Calculated properties

CuMo4NbPt2 in P-4m2
functional: vdW-DF-cx
density of states within about 0.2 eV of the Fermi energy: 0.769 states/eV per atom

Cu5W in R32, at the lattice parameters of WPt5
functional: DFT-HSE06
remark: doubtful: the cells may be in different spin or electronic states, so their differences needn't come from the stated change
density of states within about 0.2 eV of the Fermi energy: 0.365 states/eV per atom

Zr2CN in Pmma
functional: DFT-HSE06
density of states within about 0.2 eV of the Fermi energy: 0.381 states/eV per atom

B2 AlPd in Pm-3m
functional: OFR2
density of states within about 0.2 eV of the Fermi energy: 0.315 states/eV per atom
Fermi-surface average of vF: 10.45 10⁵ m/s

rock-salt CdSe, +1.2% equibiaxial strain in (110)
functional: MS2
density of states within about 0.2 eV of the Fermi energy: 0.208 states/eV per atom
Fermi-surface average of vF: 3.390 10⁵ m/s
strain-induced change in total energy: 2.169 meV per atom
average of the two in-plane principal stresses (tension taken as positive): 1.330 GPa

GaY in Cmcm
functional: r2SCAN+SOC
density of states within about 0.2 eV of the Fermi energy: 0.729 states/eV per atom
Fermi-surface average of vF: 2.974 10⁵ m/s

Si2TaTi in P2/m
functional: DFT-PBEsol
density of states within about 0.2 eV of the Fermi energy: 0.728 states/eV per atom
Fermi-surface average of vF: 4.437 10⁵ m/s
Voigt–Reuss–Hill shear modulus: 42.22 GPa
Hill Young's modulus EH: 116.9 GPa
Hill-averaged Poisson ratio: 0.384
longitudinal sound speed in the polycrystalline material: 5.344 km/s

CSiTi2 in R3m
functional: DFT (LDA)
density of states within about 0.2 eV of the Fermi energy: 0.466 states/eV per atom
Fermi-surface average of vF: 4.283 10⁵ m/s

Zr2AlIn in I4/mmm
functional: DFT-r2SCAN
density of states within about 0.2 eV of the Fermi energy: 0.620 states/eV per atom
Fermi-surface average of vF: 4.809 10⁵ m/s
intraband plasma frequency ωp (isotropic average): 4.614 eV
Drude plasma frequency for light polarized in the basal plane: 5.007 eV
Drude plasma energy ħω_p along the c axis: 3.707 eV
orientation-averaged ρλ product: 13.11 10⁻¹⁶ Ω m²

AlGa2InP4 in C2/m, at the lattice parameters of InGa2AlAs4
functional: DFT-PBEsol
density of states within about 0.2 eV of the Fermi energy: 0.396 states/eV per atom

CoO2Pt delafossite
functional: r2SCAN+SOC
density of states within about 0.2 eV of the Fermi energy: 0.113 states/eV per atom

AuCa2Pd3 in R-3m
functional: DFT-HSE06
density of states within about 0.2 eV of the Fermi energy: 0.318 states/eV per atom

CuGaIrPd in F-43m, +1% equibiaxial strain in (001)
functional: DFT-PBEsol
density of states within about 0.2 eV of the Fermi energy: 0.352 states/eV per atom
Fermi-surface average of vF: 5.643 10⁵ m/s
strain-induced change in total energy: 1.458 meV per atom
average of the two in-plane principal stresses (tension taken as positive): 1.857 GPa

SnZn in P-6m2
functional: PBEsol+SOC
density of states within about 0.2 eV of the Fermi energy: 0.434 states/eV per atom
Fermi-surface average of vF: 13.13 10⁵ m/s

MgNZr3 in Pmmm, under uniaxial strain of -3.6% in the [100] direction
functional: DFT-HSE06
density of states within about 0.2 eV of the Fermi energy: 0.426 states/eV per atom
strain-induced change in total energy: 17.36 meV per atom
uniaxial stress σ (positive in tension): -8.182 GPa

PbSi3C3Sn in Pm, +2% biaxial strain in the (001) plane, other dimensions held
functional: r2SCAN+rVV10
density of states within about 0.2 eV of the Fermi energy: 0.286 states/eV per atom
strain-induced change in total energy: 10.20 meV per atom
average of the two in-plane principal stresses (tension taken as positive): 4.914 GPa